First-principles data

We ran PBE on a neutral magnesium-site vacancy in chalcopyrite MgGeP$_{2}$ (32-atom simulation cell) (remark: doubtful: the moment doesn't fit the electron count, so bands are partly filled on this k-mesh) and found that its net spin magnetization integrated over the cell is 1.185 Bohr magnetons and its max. atomic spin moment m$_{s}$ is 0.098 Bohr magnetons.